Task: estimate the LAK ΔSCF on r²SCAN geometries result for an In atom (with a share of the trapped electrons; neighbours O at 2.07, 2.22 and 2.28 Å; nearest metal Zn at 3.05 Å; 2.08 Å from the defect) at an O vacancy holding one H (charge -1; as H on metal; the missing O was bonded to 3 In and 1 Zn; nearest metals In at 2.1 Å, In at 2.1 Å, In at 2.4 Å, Zn at 2.4 Å and Zn at 3.0 Å) in amorphous InGaZnO4 (remark: not checked against measurements; a learned potential made the glass; it may ionize in a larger cell; metals trap two of the electrons, and in HSE06 such forms are almost never as stable as charge +1; without the cell's charged background, about 0.2 eV higher per unit of positive charge).
Answer: core-electron binding energy shift ΔCEBE of In 3d from the In mean in the defect-free film -1.22 eV

Q: What does HSE06 ΔSCF on r²SCAN geometries give for an In atom (with a share of the trapped electrons; neighbours O at 2.06, 2.21, 2.22 and 2.24 Å; nearest metal In at 3.01 Å; 1.94 Å from the defect) at an O vacancy (charge 0; the missing O was bonded to 3 In; nearest metals In at 1.8 Å, In at 1.9 Å, In at 2.4 Å, Zn at 3.0 Å and In at 3.8 Å) in indium zinc oxide (amorphous, 5 In per 1 Zn) (remark: not checked against measurements; a learned potential made the glass)?
A: The core-electron binding energy shift ΔCEBE of In 3d from the In mean in the defect-free film is -0.21 eV.

Q: What does HSE06 ΔSCF on r²SCAN geometries give for an In atom (neighbours O at 2.12, 2.13, 2.14 and 2.14 Å; H at 1.87 Å; nearest metal In at 3.13 Å; 1.87 Å from the defect) at interstitial H (charge -1; as H on metal; nearest metals In at 1.9 Å, In at 2.0 Å, Zn at 2.5 Å, Zn at 2.8 Å and In at 3.0 Å) in indium zinc oxide (amorphous, 2 In per 1 Zn) (remark: not checked against measurements; a learned potential made the glass; usually not the lowest form at this charge; without the cell's charged background, about 0.2 eV higher per unit of positive charge)?
A: The core-electron binding energy shift ΔCEBE of In 3d from the In mean in the defect-free film is -0.05 eV.

Task: estimate the HSE06 ΔSCF on r²SCAN geometries result for an In atom (with a share of the trapped electrons; neighbours O at 2.06, 2.18 and 2.19 Å; nearest metal In at 2.74 Å; 4.54 Å from the defect) at interstitial H (charge -1; as a hydroxyl; nearest metals Zn at 2.4 Å, Zn at 2.5 Å, Ga at 2.5 Å, In at 2.8 Å and Ga at 3.0 Å) in amorphous In-Ga-Zn oxide (In:Ga:Zn = 2:1:3) (remark: not checked against measurements; a learned potential made the glass; metals trap two of the electrons, and in HSE06 such forms are almost never as stable as charge +1; includes a lasting rearrangement of the glass; without the cell's charged background, about 0.2 eV higher per unit of positive charge).
Answer: core-electron binding energy shift ΔCEBE of In 3d from the In mean in the defect-free film -0.08 eV